## hexagonal Y3TiO6 (space group P-62m, #189), +2% biaxial strain in the (0001) plane
DFT-r2SCAN results
strain normal to the (0001) plane: -1.526 %